Calculated properties

AgPtF$_{6}$ (space group P$\bar{1}$) was studied in r2SCAN shifted to the HSE06 gap, where its calculated onset above band gap equals 0.07 eV, its onset of direct absorption at 10 per μm equals 1.95 eV, its direct absorption at 589 nm equals 47 per μm and its efficiency of an ideal solar cell 0.5 μm thick by direct absorption equals 25.2 %.

Within r2SCAN+rVV10 shifted to the HSE06 gap, Pb(SeH)Br (space group C2/m) is found to have a calculated onset above band gap of 0.13 eV, an onset of direct absorption at 10 per μm of 3.53 eV, a direct absorption at 589 nm of 0.00 per μm and an efficiency of an ideal solar cell 0.5 μm thick by direct absorption of 11.0 %.

Within r2SCAN shifted to the HSE06 gap, Rb$_{6}$MgO$_{4}$ (space group P6$_{3}$mc) is found to have a calculated onset above band gap of 0.39 eV, an onset of direct absorption at 10 per μm of 3.48 eV, a direct absorption at 589 nm of 0.00 per μm and an efficiency of an ideal solar cell 0.5 μm thick by direct absorption of 4.0 %.

BaAg2S2 (space group P-3m1) was studied in r2SCAN shifted to the HSE06 gap, where its calculated onset above band gap equals 0.05 eV, its onset of direct absorption at 10 per μm equals 3.30 eV, its direct absorption at 589 nm equals 1.9 per μm and its efficiency of an ideal solar cell 0.5 μm thick by direct absorption equals 21.5 %.

CsK$_{2}$AgO (space group P4/mmm) was studied in r2SCAN+rVV10 shifted to the HSE06 gap, where its calculated onset above band gap equals 0.50 eV, its onset of direct absorption at 10 per μm equals 2.83 eV, its direct absorption at 589 nm equals 6.6 per μm and its efficiency of an ideal solar cell 0.5 μm thick by direct absorption equals 21.3 %.

Ba$_{10}$N$_{5}$Cl$_{4}$F (space group R$\bar{3}$m) was studied in r2SCAN+rVV10 shifted to the HSE06 gap, where its calculated onset above band gap equals 0.34 eV, its onset of direct absorption at 10 per μm equals 2.97 eV, its direct absorption at 589 nm equals 0.39 per μm and its efficiency of an ideal solar cell 0.5 μm thick by direct absorption equals 16.4 %.

Within r2SCAN+rVV10 shifted to the HSE06 gap, Rb$_{2}$Ag$_{2}$NpS$_{4}$ (space group C2/m) is found to have a calculated onset above band gap of 0.22 eV, an onset of direct absorption at 10 per μm of 2.69 eV, a direct absorption at 589 nm of 1.2 per μm and an efficiency of an ideal solar cell 0.5 μm thick by direct absorption of 18.4 %.

Ge$_{5}$Si$_{11}$ (space group P1) was studied in r2SCAN shifted to the HSE06 gap, where its calculated onset above band gap equals 1.35 eV, its onset of direct absorption at 10 per μm equals 2.92 eV, its direct absorption at 589 nm equals 0.40 per μm and its efficiency of an ideal solar cell 0.5 μm thick by direct absorption equals 7.4 %.

Ga2SiTe (space group I-42d) was studied in r2SCAN+rVV10 shifted to the HSE06 gap, where its calculated onset above band gap equals 0.48 eV, its onset of direct absorption at 10 per μm equals 2.43 eV, its direct absorption at 589 nm equals 2.5 per μm and its efficiency of an ideal solar cell 0.5 μm thick by direct absorption equals 17.2 %.

Within r2SCAN+rVV10 shifted to the HSE06 gap, CsHgNpTe$_{3}$ (space group Cmcm) is found to have a calculated onset above band gap of 0.60 eV, an onset of direct absorption at 10 per μm of 2.10 eV and an efficiency of an ideal solar cell 0.5 μm thick by direct absorption of 21.0 %.

Tb$_{3}$CrSe$_{6}$ (space group Pnnm) was studied in r2SCAN shifted to the HSE06 gap (remark: 4f levels left out), where its calculated onset above band gap equals 0.63 eV, its onset of direct absorption at 10 per μm equals 2.16 eV, its direct absorption at 589 nm equals 9.1 per μm and its efficiency of an ideal solar cell 0.5 μm thick by direct absorption equals 15.3 %.

Within r2SCAN shifted to the HSE06 gap, Cu$_{2}$GeS$_{3}$ (space group Cmc2$_{1}$) is found to have a calculated onset above band gap of 0.02 eV, an onset of direct absorption at 10 per μm of 2.09 eV, a direct absorption at 589 nm of 11 per μm and an efficiency of an ideal solar cell 0.5 μm thick by direct absorption of 31.2 %.

Within r2SCAN+U+rVV10 shifted to the HSE06 gap, NaTi$_{2}$I$_{6}$ (space group C2) is found to have a calculated onset above band gap of 0.10 eV, an onset of direct absorption at 10 per μm of 1.14 eV, a direct absorption at 589 nm of 2.8 per μm and an efficiency of an ideal solar cell 0.5 μm thick by direct absorption of 22.4 %.

FrMnP (space group P4/nmm) was studied in r2SCAN+rVV10 shifted to the HSE06 gap, where its calculated onset above band gap equals 0.03 eV, its onset of direct absorption at 10 per μm equals 1.93 eV, its direct absorption at 589 nm equals 26 per μm and its efficiency of an ideal solar cell 0.5 μm thick by direct absorption equals 31.8 %.

Within r2SCAN+U shifted to the HSE06 gap, NaNi$_{2}$AtO$_{6}$ (space group R3) is found to have a calculated onset above band gap of 0.28 eV, an onset of direct absorption at 10 per μm of 2.25 eV, a direct absorption at 589 nm of 3.3 per μm and an efficiency of an ideal solar cell 0.5 μm thick by direct absorption of 22.0 %.

Within r2SCAN+U shifted to the HSE06 gap, Tl$_{3}$WF$_{7}$ (space group R3m) is found to have a calculated onset above band gap of 0.87 eV, an onset of direct absorption at 10 per μm of 3.77 eV, a direct absorption at 589 nm of 0.64 per μm and an efficiency of an ideal solar cell 0.5 μm thick by direct absorption of 9.2 %.

CuS$_{2}$Cl$_{6}$ (space group P$\bar{1}$) was studied in r2SCAN+rVV10 shifted to the HSE06 gap, where its calculated onset above band gap equals 0.06 eV, its onset of direct absorption at 10 per μm equals 2.16 eV, its direct absorption at 589 nm equals 0.00 per μm and its efficiency of an ideal solar cell 0.5 μm thick by direct absorption equals 12.2 %.

SrAsSe$_{3}$ (space group P2$_{1}$/c) was studied in r2SCAN+rVV10 shifted to the HSE06 gap, where its calculated onset above band gap equals 0.19 eV, its onset of direct absorption at 10 per μm equals 2.64 eV, its direct absorption at 589 nm equals 0.00 per μm and its efficiency of an ideal solar cell 0.5 μm thick by direct absorption equals 10.7 %.

Within r2SCAN+U shifted to the HSE06 gap, NiMn$_{2}$(PO$_{4}$)$_{3}$ (space group C2) is found to have a calculated onset above band gap of 0.14 eV, an onset of direct absorption at 10 per μm of 2.35 eV, a direct absorption at 589 nm of 0.00 per μm and an efficiency of an ideal solar cell 0.5 μm thick by direct absorption of 14.9 %.

Within r2SCAN shifted to the HSE06 gap, PrAgOSe (space group P4/nmm) (remark: 4f levels left out) is found to have a calculated onset above band gap of 0.04 eV, an onset of direct absorption at 10 per μm of 3.16 eV, a direct absorption at 589 nm of 0.75 per μm and an efficiency of an ideal solar cell 0.5 μm thick by direct absorption of 19.0 %.

HgP$_{2}$ (space group R3m) was studied in r2SCAN+rVV10 shifted to the HSE06 gap, where its calculated onset above band gap equals 0.30 eV, its onset of direct absorption at 10 per μm equals 1.21 eV, its direct absorption at 589 nm equals 42 per μm and its efficiency of an ideal solar cell 0.5 μm thick by direct absorption equals 19.2 %.

KNaZn2P2 (space group P-3m1) was studied in r2SCAN shifted to the HSE06 gap, where its calculated onset above band gap equals 0.05 eV, its onset of direct absorption at 10 per μm equals 2.74 eV, its direct absorption at 589 nm equals 2.4 per μm and its efficiency of an ideal solar cell 0.5 μm thick by direct absorption equals 24.2 %.

Cs$_{3}$NaMo$_{2}$S$_{8}$ (space group P$\bar{3}$m1) was studied in r2SCAN+rVV10 shifted to the HSE06 gap, where its calculated onset above band gap equals 0.26 eV, its onset of direct absorption at 10 per μm equals 2.76 eV, its direct absorption at 589 nm equals 0.00 per μm and its efficiency of an ideal solar cell 0.5 μm thick by direct absorption equals 8.4 %.

Ca$_{4}$Cu$_{5}$O$_{10}$ (space group Cmme) was studied in r2SCAN shifted to the HSE06 gap, where its calculated onset above band gap equals 0.06 eV, its onset of direct absorption at 10 per μm equals 1.92 eV, its direct absorption at 589 nm equals 14 per μm and its efficiency of an ideal solar cell 0.5 μm thick by direct absorption equals 24.1 %.